{"formula": "Be₂Ge₃O₈", "sg": "Pmn2₁", "xc": "r²SCAN", "rigidity modulus [GPa]": 148, "tensile modulus [GPa]": 367}
{"formula": "Zn₂BiSb₃", "sg": "P2₁/c", "xc": "r²SCAN", "rigidity modulus [GPa]": 22, "tensile modulus [GPa]": 55}